DFT results

Formula	Theory	Remark	Adatom-surface atom exchange rate per path at 25 °C [s⁻¹]	Adatom-surface atom exchange rate per path at 100 °C [s⁻¹]	Adatom-surface atom exchange rate per path at 250 °C [s⁻¹]	Adatom-surface atom exchange rate per path at 400 °C [s⁻¹]
single W adatom on Ru(0001) with 0.25 ML Ge substituted into the top layer	transition-state theory on r2SCAN+rVV10	not checked against measurements; the slab's magnetism may be an artefact; the added element's arrangement is assumed; the prefactor is assumed, and may be tenfold off	1.3e-05	0.060	930	210000
single Co adatom on Ta(110) with 0.25 ML Ag substituted into the top layer	transition-state theory on r2SCAN+rVV10	not checked against measurements; functionals disagree on its spin; the added element's arrangement is assumed; the prefactor is assumed, and may be tenfold off	76	10000	2.7e+06	5.9e+07
lone ruthenium adatom on a pseudomorphic Cu monolayer film on Pt(111)	transition-state theory on r2SCAN+rVV10	not checked against measurements; the search for paths was incomplete; the adatom is metastable, as it's lower once it enters or rearranges the surface; it's partly embedded in the top layer; functionals disagree on its spin; the added element's arrangement is assumed; the prefactor is assumed, and may be tenfold off; only a scale, as the barrier is under 3 kT	3.9e+11	6.1e+11	1e+12	1.4e+12
a single Mo adatom on Co(0001) with Bi in a quarter of its top layer	transition-state theory on RPBE	not checked against measurements; the adatom is metastable, as it's lower once it enters or rearranges the surface; a lower route may have been missed; the added element's arrangement is assumed; the prefactor is assumed, and may be tenfold off	88	11000	2.6e+06	5.5e+07
single Ir atom adsorbed on Al(111) at a biaxial strain of −3%	transition-state theory on r2SCAN+rVV10	not checked against measurements; the prefactor is assumed, and may be tenfold off	20000	1.3e+06	1.6e+08	2.4e+09
single Co adatom on Mo(110) with 0.25 ML Zn substituted into the top layer	transition-state theory on PBEsol with r2SCAN+rVV10's prefactor	not checked against measurements; the added element's arrangement is assumed; the prefactor is assumed, and may be tenfold off	0.64	210	160000	6.4e+06
lone Pt ad-atom on W(100)	transition-state theory on r2SCAN+rVV10	this method missed its lab check on barriers; the slab's magnetism may be an artefact; the prefactor is assumed, and may be tenfold off	7.4e-12	3.6e-07	0.079	72
lone Re ad-atom on Rh(100)	transition-state theory on r2SCAN+rVV10	this method missed its lab check on barriers; the adatom is metastable, as it's lower once it enters or rearranges the surface; the program warned about an electronic state; the prefactor is assumed, and may be tenfold off	86	11000	2.9e+06	6.4e+07
lone Pt ad-atom on Ni(100)	transition-state theory on r2SCAN+rVV10 with RPBE's prefactor	this method missed its lab check on barriers; the prefactor is assumed, and may be tenfold off	4.1e-08	0.00038	13	4100
lone Ag ad-atom on Au(100)	transition-state theory on r2SCAN+rVV10	this method missed its lab check on barriers; the prefactor is assumed, and may be tenfold off	180000	5.1e+06	2.2e+08	1.8e+09
single Co adatom on Cu(100) with 0.25 ML Ga substituted into the top layer	transition-state theory on RPBE with r2SCAN+rVV10's prefactor	not checked against measurements; the added element's arrangement is assumed; the prefactor is assumed, and may be tenfold off	280000	7.6e+06	3.3e+08	2.6e+09
lone In ad-atom on Ag(100)	transition-state theory on RPBE with r2SCAN+rVV10's prefactor	the same calculation in r2SCAN+rVV10 missed its lab check on barriers; the prefactor is assumed, and may be tenfold off	120000	3.4e+06	1.6e+08	1.3e+09